DFT results

1. second intermediate in the aqueous cleavage of the B-N bond of B(NH2)2-NHB(NH2)2 (a cluster model of boron nitride) by acid hydrolysis with H3O⁺, 3 further explicit waters, etchant at 1 mol/L, associative path; at this point: adduct: B3LYP-D4/C-PCM B-N bond distance (bond to the leaving group) 1.526 Å, internuclear separation R(B–O) of the new bond 1.456 Å, bond angle between the newly attached and departing groups 113 deg